[HSE06 ΔSCF] SiO2 layer on the (001) surface of silicon, Si atom (bonded to 1 H at 1.51 Å and 3 Si at 2.32 to 2.35 Å; bonded to the added H; 2.2 Å into the Si from the interface) at In on Si's site with added H (charge 0; 3.2 Å into the Si from the interface) in a stack (remark: atoms' shifts narrowly missed their lab check; one small model of the interface; the frozen core made Si's shifts 12% too large in test molecules): Si 2p core-level shift relative to the mean binding energy inside defect-free Si = 0.19 eV
[PBEsol ΔSCF on HSE06 geometries] SiO2 on the polar faces of 4H-SiC, Si atom (bonded to 3 O at 1.64 Å and 1 Si at 2.41 Å; 1.4 Å from the defect's centre; 2.6 Å into the amorphous SiO2 from the interface at the Si face (0001) of 4H-SiC) at an O vacancy (charge +2; 2.7 Å into the amorphous SiO2 from the interface at the Si face (0001) of 4H-SiC) in a stack (remark: atoms' shifts narrowly missed their lab check; one small model of the interface; the frozen core made Si's shifts 12% too large in test molecules; includes this model's interface dipole; not converged with the cell's size): Si 2p core-level shift relative to the mean binding energy inside defect-free 4H-SiC = 1.96 eV, Si 2p initial-state shift with respect to the average binding energy in the interior of the 4H-SiC without the defect = 1.00 eV
[r²SCAN ΔSCF on HSE06 geometries] HfO2/SiO2 dielectric stack on the (001) surface of Si0.75Ge0.25 constrained in plane to the Si lattice constant, Si atom (bonded to 2 O at 1.61 to 1.89 Å, 1 S at 2.06 Å and 1 Si at 2.35 Å; bonded to the added S; at the Si0.75Ge0.25/SiO2 interface at the channel's upper face) at a Si dangling bond (backed by one Ge, one O and one Si) with added S (charge +1; at the Si0.75Ge0.25/SiO2 interface at the channel's upper face) in a stack (remark: atoms' shifts narrowly missed their lab check; one small model of the interface; the alloy is an ordered stand-in; the defect has rebonded away from its first site; the frozen core made Si's shifts 12% too large in test molecules): EB(Si 2p) − ⟨EB⟩(Si 2p inside defect-free Si0.75Ge0.25) = 2.78 eV
[PBEsol ΔSCF on HSE06 geometries] Si4O5N2 layer on the (001) surface of silicon, Si atom (bonded to 2 N at 1.80 to 1.88 Å and 2 Si at 2.40 to 2.51 Å; 1.6 Å from the defect's centre; 1.5 Å into the amorphous Si4O5N2 from the interface) at an N vacancy (charge 0; spin moment 1 μB; 1.6 Å into the amorphous Si4O5N2 from the interface) in a stack (remark: atoms' shifts narrowly missed their lab check; one small model of the interface; the mean of any spin-split line; the carrier is trapped on other atoms nearby; the frozen core made Si's shifts 12% too large in test molecules): Si 2p chemical shift relative to the same atom in the absence of the defect = -0.24 eV
[PBEsol ΔSCF on HSE06 geometries] amorphous HfO2 film on amorphous SiO2, Si atom (bonded to 3 O at 1.67 to 1.70 Å and 1 Hf at 2.79 Å; 2.8 Å from the defect's centre; 0.9 Å into the amorphous SiO2 from the interface) at an O vacancy with added H (charge -1; 1.6 Å into the amorphous HfO2 from the interface) in a stack (remark: atoms' shifts narrowly missed their lab check; one small model of the interface; includes a wider rearrangement of the stack; atoms move off their sites; the frozen core made Si's shifts 12% too large in test molecules): Si 2p chemical shift relative to the same atom in the absence of the defect = -1.57 eV, Si 2p initial-state shift referenced to the same atom without the defect = -1.07 eV, Si 2p ΔBE, final-state part (with defect minus without, same atom) = -0.50 eV
[HSE06 ΔSCF] SiO2 on the polar faces of GaN, Si atom (bonded to 4 O at 1.58 to 1.69 Å; 2.3 Å from the defect's centre; 2.4 Å into the amorphous SiO2 from the interface at the N face (000-1) of GaN) at interstitial H (charge +1; 3.4 Å into the amorphous SiO2 from the interface at the N face (000-1) of GaN) in a stack (remark: atoms' shifts narrowly missed their lab check; one small model of the interface; the frozen core made Si's shifts 12% too large in test molecules): Si 2p chemical shift relative to the same atom in the absence of the defect = 1.70 eV
[r²SCAN ΔSCF] 4H-SiC, pair made of Sc substituting for Si and a C self-interstitial, 4H polytype, charge +1, on the Si site with 4 C at 1.88 to 1.89 Å and the C site with 4 Si at 1.89 Å, atom: Si with 4 C at 1.84 to 1.88 Å, 2.6 Å from the defect (remark: such values missed their lab check; the frozen core may make Si's shifts 10 to 20% too large): Si 2p core-level shift relative to the same site in the perfect crystal = 0.74 eV, Si 2p XPS chemical shift vs. the mean of all silicon sites in the defect-free crystal = 0.76 eV, initial-state Si 2p binding-energy shift with respect to the corresponding site in the pristine crystal = 0.79 eV, core-hole screening component of the silicon 2p XPS chemical shift vs. the same crystallographic site in the defect-free crystal = -0.05 eV
[HSE06 ΔSCF] amorphous SiO2 on amorphous InGaZnO4 (model 2), Si atom (bonded to 1 F at 1.57 Å and 3 O at 1.61 to 1.64 Å; bonded to the added F; 5.8 Å into the amorphous SiO2 from the other interface) at an O vacancy with added 2 F (charge 0; 5.3 Å into the amorphous SiO2 from the interface) in a stack (remark: atoms' shifts narrowly missed their lab check; one small model of the interface; the frozen core made Si's shifts 12% too large in test molecules): Si 2p chemical shift relative to the same atom in the absence of the defect = 0.20 eV